DFT results

MS2 gives trigonal Ba$_2$SrTe$_3$ (P$\bar{3}$m1, No. 164) a mean electron mass of 0.37 m_e.

MS0 predicts that GaMo$_2$C MAX phase (P6$_3$/mmc, No. 194) (-1.6% uniaxial strain along [0001]) has a density of states within about 0.2 eV of the Fermi level of 0.525 states/eV per atom, an energy relative to the unstrained cell of -0.624 meV/atom and a uniaxial stress, positive in tension of -2.727 GPa.

r2SCAN gives TiVO4 (I41md) (remark: doubtful: the cell's symmetry or starting geometry may have kept it from a lower structure) a mean distance to the nearest neighbour of 1.859 Å, a shortest distance from V to its first shell of neighbours of 1.848 Å and a longest distance from V to its first shell of neighbours of 2.012 Å.

CHGNet 0.3.0 (machine-learned potential) gives tetragonal AlW$_6$Nb (P4/mmm, No. 123) (+0.8% biaxial strain in the (001) plane) an energy relative to the unstrained cell of 0.875 meV/atom and a mean in-plane stress, positive in tension of 1.058 GPa.

PBEsol gives monoclinic Pt$_3$SiGe$_4$ (Pm, No. 6) a density of states within about 0.2 eV of the Fermi level of 0.312 states/eV per atom, a shear modulus (Hill average) of 39.85 GPa, a Young's modulus (Hill average) of 108.5 GPa, a Poisson's ratio (Hill average) of 0.361, a longitudinal speed of sound in a polycrystal of 4.142 km/s and a transverse speed of sound in a polycrystal of 1.931 km/s.

r2SCAN predicts that rhombohedral Ni$_2$TiSi$_3$ (R3m, No. 160) (at 1.5 GPa) has a density of states within about 0.2 eV of the Fermi level of 0.224 states/eV per atom.

HSE06 predicts that CdHgZn2Te4 (Pm) (Pm order with 46% unlike pairs) has a volume of 32 Å³/atom.

r2SCAN gives cubic AlIrZrMg (F$\bar{4}$3m, No. 216) a lattice constant a of 6.420 Å, a density of 8.402 g/cm³ and a mean distance to the nearest neighbour of 2.780 Å.

PBEsol predicts that monoclinic CrZr$_2$HfC$_4$ (C2/m, No. 12) (remark: without LO-TO splitting) has a top optical phonon of 702 cm-1.

MS-B86bl gives orthorhombic InAuNi (Imma, No. 74) (+1.6% uniaxial strain along [010], other dimensions held) a density of states within about 0.2 eV of the Fermi level of 0.448 states/eV per atom.

PET-OMAD-S (machine-learned potential) predicts that rhombohedral Al$_6$N$_5$As (R3, No. 146) has a shear modulus (Hill average) of 87.81 GPa, a Young's modulus (Hill average) of 222.4 GPa, an elastic constant C11 of 291.9 GPa, an elastic constant C12 of 116.0 GPa, an elastic constant C13 of 80.27 GPa and an elastic constant C33 of 291.5 GPa.

WC predicts that orthorhombic Mn$_2$ScB$_6$ (Immm, No. 71) (no spin) has a density of states within about 0.4 eV of the Fermi level of 0.479 states/eV per atom.

GW (G0W0@r²SCAN) predicts that orthorhombic ZnSn$_2$SSe$_2$ (Cmc2$_1$, No. 36) has a calculated band gap of 2.0 eV.

HSE06 gives tetragonal Cu$_5$PO$_4$Te (P4/nmm, No. 129) a volume of 14 Å³/atom.

GFN1-xTB (tight binding) predicts that rhombohedral AlB$_4$P$_3$As$_2$ (R3m, No. 160) has a mean electron mass of 0.44 m_e.

PBEsol gives tetragonal CaSrTe$_4$ (P4/nbm, No. 125) (-0.8% uniaxial strain along [110]) an energy relative to the unstrained cell of 0.526 meV/atom and a uniaxial stress, positive in tension of -0.697 GPa.

PBEsol+DMFT gives monoclinic Mo$_2$La$_2$C$_3$ (C2/m, No. 12) (+3% biaxial strain in the (100) plane, other dimensions held) a calculated band gap of 0.0 eV.

r2SCAN predicts that monoclinic V$_2$OH$_2$F$_2$ (C2/c, No. 15) has a volume of 11 Å³/atom.

r2SCAN gives trigonal Ti$_6$O (P$\bar{3}$1c, No. 163) (+3.6% biaxial strain in the (10-10) plane) a density of states within about 0.4 eV of the Fermi level of 0.828 states/eV per atom, an energy relative to the unstrained cell of 22.98 meV/atom and a mean in-plane stress, positive in tension of 7.198 GPa.

rev-vdW-DF2 predicts that monoclinic ReMoTiSe$_6$ (Cm, No. 8) (-1.2% biaxial strain in the (010) plane) has a density of states within about 0.2 eV of the Fermi level of 0.272 states/eV per atom, an energy relative to the unstrained cell of 2.258 meV/atom and a mean in-plane stress, positive in tension of -1.401 GPa.

TM predicts that tetragonal Pt$_6$TiCa (P4/mmm, No. 123) (remark: doubtful: it includes the strain energy of another functional's geometry) has an energy of formation of -0.7 eV/atom.

mBEEF gives 87R-SiC (+0.8% biaxial strain in the (0001) plane) a calculated band gap of 2.5 eV. Experiment gives unstrained SiC (hexagonal, P63mc) a band gap of 3.26 eV.

r²SCAN+rVV10 gives monoclinic Hg$_2$ZnS$_2$Se (C2, No. 5) a mean distance from the Zn site to its 4 nearest neighbours of 2.377 Å.

r2SCAN predicts that CrPt2Cd (P4/mmm) (+1.2% uniaxial strain along [110]) has a calculated band gap of 0.0 eV.

HSE06 predicts that tetragonal Pb$_3$MgS$_2$SeTe (I4mm, No. 107) (+0.8% uniaxial strain along [110]) has an onset of strong absorption (10 per μm) of 2.043 eV, a reflectance at 589 nm of 41.24 %, a refractive index at 589 nm of 4.502, an extinction coefficient at 589 nm of 0.610, a refractive index at 193 nm of 1.364 and an extinction coefficient at 193 nm of 1.901.

rev-vdW-DF2 gives orthorhombic ScBN$_2$ (Pmma, No. 51) (on the lattice of AlBN2) a calculated band gap of 0.0 eV.

r2SCAN predicts that tetragonal Mn$_2$Ni$_5$Sb (I4/mmm, No. 139) has a density of states within about 0.2 eV of the Fermi level of 0.524 states/eV per atom and a largest spin moment on one atom of 3.696 μB.

r2SCAN gives monoclinic LuY$_3$Te$_2$SeS (Pm, No. 6) (remark: doubtful: it includes the strain energy of another functional's geometry) an energy of formation of -1.8 eV/atom.

r2SCAN predicts that tetragonal RuW$_6$Ta (P4/mmm, No. 123) has an elastic constant C33 of 476.9 GPa, an elastic constant C44 of 133.3 GPa, a Poisson's ratio (Hill average) of 0.310, a longitudinal speed of sound in a polycrystal of 5.139 km/s, a transverse speed of sound in a polycrystal of 2.697 km/s and an elastic Debye temperature of 357.4 K.

PBEsol gives orthorhombic Bi$_4$Pt$_4$Zr$_2$Hf (Ama2, No. 40) an energy of formation of -0.7 eV/atom.

GFN1-xTB (tight binding) gives trigonal CTi$_2$ (P$\bar{3}$m1, No. 164) a shear modulus (Hill average) of 96.32 GPa, a Young's modulus (Hill average) of 250.3 GPa, an elastic constant C11 of 331.8 GPa, an elastic constant C12 of 130.1 GPa, an elastic constant C13 of 147.4 GPa and an elastic constant C33 of 361.0 GPa.

PBEsol predicts that LiTaSe3 (Pnma) has an energy of formation of -0.7 eV/atom.